DFT results

Compound & Space group & System & Method & Remark & Result \\
\hline
Cd1 O3 Sn1 & No. 12 & -2.4% uniaxial strain along [010] & r2SCAN & - & energy relative to the unstrained cell 5.155 meV/atom; uniaxial stress, positive in tension -4.877 GPa \\
As1 Fe1 Na1 & No. 129 & - & PBE & doubtful & lowest optical phonon at the zone centre (negative if imaginary) 139.0 cm⁻¹ \\
SrMgO2 & P4/mmm & - & PBEsol & - & elastic Debye temperature 567.0 K \\
TlSnF3 & Pm-3m & - & SevenNet-l3i5 (machine-learned potential) & - & volume 21 Å³/atom \\